First-principles data

compound; space group; method; result
CsZnAsSe4; I222; r2SCAN; "density 3.96 g/cm³; cohesive energy 2.80 eV/atom"
Lu2Pd2Pb; P4/mbm; r2SCAN; "density 12.02 g/cm³; energy above competing phases -41 meV/atom; cohesive energy 4.80 eV/atom; states at Fermi level 0.52 per eV per atom"
TlMnIO6; P312; r2SCAN; "density 5.78 g/cm³; energy above competing phases 24 meV/atom; cohesive energy 3.60 eV/atom"
KV3Te3; P-6; PBEsol; "density 5.48 g/cm³; states at Fermi level 0.72 per eV per atom"
AgBiF9; P1; r2SCAN; "density 5.11 g/cm³; energy above competing phases 69 meV/atom; cohesive energy 2.60 eV/atom"
KRu2Ge2; I4/mmm; r2SCAN; "density 6.34 g/cm³; cohesive energy 4.37 eV/atom; states at Fermi level 0.61 per eV per atom"
NpMn2; Fd-3m; r2SCAN; "density 11.14 g/cm³; energy above competing phases 41 meV/atom; cohesive energy 3.63 eV/atom; states at Fermi level 1.01 per eV per atom"
BaHg2CoO5; I4/mcm; r2SCAN; "density 8.76 g/cm³; energy above competing phases 234 meV/atom; cohesive energy 3.51 eV/atom; states at Fermi level 0.03 per eV per atom"
CrCo; P4/mmm; PBE; "density 8.48 g/cm³; energy above competing phases 38 meV/atom; cohesive energy 4.53 eV/atom; states at Fermi level 0.74 per eV per atom"
Ni2B7P11; Imm2; PBE; "density 3.56 g/cm³; energy above competing phases 32 meV/atom; cohesive energy 4.97 eV/atom; states at Fermi level 0.11 per eV per atom"
LaMn4Sn2; Cmmm; r2SCAN; "density 6.59 g/cm³; energy above competing phases 22 meV/atom; cohesive energy 3.65 eV/atom; states at Fermi level 0.53 per eV per atom"
K2CoH7; P63mc; PBEsol; density 2.06 g/cm³